crystal; system; theory; remark; principal component of A(¹⁷⁷Hf) with the smallest absolute value [MHz]; principal component of A(¹⁷⁷Hf) with the second-largest magnitude [MHz]; hafnium-177 hyperfine interaction tensor eigenvalue farthest from zero [MHz]
ferroelectric orthorhombic hafnium oxide; Y dopant on a Hf site paired with an O vacancy defect, charge 0, spin 1/2, on the O site with 3 Hf at a mean 2.10 Å, about C1 symmetry, nucleus: Hf with 6 O at 2.03 to 2.20 Å, with the most spin; HSE06; "hardly checked against measurements for such a metal; the electron may be partly the host's own; the orbital term is left out, and may be large; the isotropic part lacks core polarization"; 130; 132; 163